DFT results

Within MACE-MPA-0 (machine-learned potential), PbGe7 (I-42m) is found to have a volume of 25.3 Å³/atom.